DFT results

## AsIrO6Zn in No. 163
DFT-r2SCAN results
quadrupole coupling size (Ir): 112 MHz
highest NQR line (Ir): 56.1 MHz

## LaAuGe2 (lanthanum gold germanide) in No. 63
DFT-r2SCAN results
quadrupole coupling size (Au): 54.6 MHz
highest NQR line (Au): 29.1 MHz

## intermetallic La2AuGa12 in No. 125
DFT-r2SCAN results
quadrupole coupling size (Au): 85.7 MHz
highest NQR line (Au): 42.9 MHz

## intermetallic MnPd5Au2 in No. 55
DFT-r2SCAN results
quadrupole coupling size (Au): 56.5 MHz
highest NQR line (Au): 28.5 MHz

## CCa2Ir2Si2 in No. 12
DFT-r2SCAN results
quadrupole coupling size (Ir): 277 MHz
highest NQR line (Ir): 142 MHz
field gradient's asymmetry (Si): 0.27

## MgAg3Au2 in Cmmm
DFT-r2SCAN results
quadrupole coupling size (Au): 58.6 MHz
highest NQR line (Au): 30.5 MHz

## intermetallic NbAuBi in No. 139
DFT-r2SCAN results
quadrupole coupling size (Au): 47.8 MHz
highest NQR line (Au): 23.9 MHz

## ClCuHgSe in No. 55
DFT-r2SCAN results
quadrupole coupling size (Hg): 500 MHz
highest NQR line (Hg): 250 MHz

## La2Mg4NiAu in Amm2
DFT-r2SCAN results
quadrupole coupling size (Au): 442 MHz
highest NQR line (Au): 222 MHz

## Ca2AuGe (calcium gold germanide) in No. 123
DFT-r2SCAN results
quadrupole coupling size (Au): 55.9 MHz
highest NQR line (Au): 27.9 MHz

## intermetallic BaIrSn in No. 12
DFT-r2SCAN results
quadrupole coupling size (Ir): 522 MHz
highest NQR line (Ir): 265 MHz

## Li2IrCuH6 in P-3m1
DFT-r2SCAN results
quadrupole coupling size (Ir): 148 MHz
highest NQR line (Ir): 73.8 MHz

## Ba6ZnN2 (barium zinc nitride) in No. 12
r2SCAN+rVV10 results
quadrupole coupling size (N): 0.624 MHz
highest NQR line (N): 0.586 MHz

## intermetallic WCrCoIr in No. 47
DFT-r2SCAN results
quadrupole coupling size (Ir): 109 MHz
highest NQR line (Ir): 59.6 MHz

## Ca3Ir4Ge4 (calcium iridium germanide) in No. 217
DFT-r2SCAN results
quadrupole coupling size (Ir): 130 MHz
highest NQR line (Ir): 64.9 MHz

## intermetallic CaAuAl in No. 62
DFT-r2SCAN results
quadrupole coupling size (Au): 312 MHz
highest NQR line (Au): 158 MHz